Task: estimate the transition-state theory on r²SCAN+rVV10 result for the reaction GeH4(g) → GeH3* + H* (dissociative adsorption) at the two atoms of one dimer (bare Si and bare Si) on clean Ge(001)-2×1, with its top layer of Si (2.56 nm² cell) (remark: this method missed its lab check on barriers).
Answer: log10 of the gas-surface reaction rate in s⁻¹ per free site at a reactant gas pressure of 1 Torr and 300 °C 3.6, log10 of the gas-surface reaction rate in s⁻¹ per free site at a reactant gas pressure of 1 Torr and 400 °C 3.5, log10 of the gas-surface reaction rate in s⁻¹ per free site at a reactant gas pressure of 1 Torr and 500 °C 3.5, log10 k_ads→TS (k in s⁻¹) at 300 °C 9.6, log10 k_ads→TS (k in s⁻¹) at 400 °C 9.9 and log10 k_ads→TS (k in s⁻¹) at 500 °C 10.2

Q: What does transition-state theory on HSE06-D3(BJ)//r²SCAN+rVV10 give for the reaction O-H* + MgCp2 → O-Mg(C5H5)* + CpH (first ligand exchange) on (OH + H)/Si(100)-(2×1) at one pair per dimer with all OH along the same edge of the row (1.18 nm² cell) (remark: r2SCAN+rVV10 missed its lab check on barriers; a higher saddle may lie on the way)?
A: The log10 surface reaction rate constant (s⁻¹, from the adsorbed state, 100 °C) is 9.7, the log10 surface reaction rate constant (s⁻¹, from the adsorbed state, 200 °C) is 10.4, the log10 surface reaction rate constant (s⁻¹, from the adsorbed state, 300 °C) is 10.9 and the log10 surface reaction rate constant (s⁻¹, from the adsorbed state, 400 °C) is 11.2.

Q: What does PBEsol on HSE06 geometries give for the point defect Re_Si in α-quartz SiO2 (space group P3_221) (charge -1, spin 2, about C2 symmetry, nucleus: O with 1 Si at 1.58 Å and 1 Re at 1.97 Å, 1.97 Å from the atom with the most spin, mean of 2 alike) (remark: the ground state is unsure)?
A: The ¹⁷O A_iso is -4.14 MHz, the A_dip(¹⁷O) (A∥ = A_iso + 2A_dip) is 2.61 MHz, the e²qQ/h for ¹⁷O is -3.55 MHz and the Voronoi atomic spin population ρ is 0.200 electrons.

Q: What does rev-vdW-DF2 give for orthorhombic Hf2P (space group Pnnm) (remark: not checked against measurements)?
A: The formation free energy at 200 °C with harmonic phonons, referenced to solid Hf and black phosphorus is -1.000 eV per atom, the formation free energy at 300 °C with harmonic phonons, referenced to solid Hf and black phosphorus is -0.995 eV per atom and the formation free energy at 400 °C with harmonic phonons, referenced to solid Hf and black phosphorus is -0.990 eV per atom.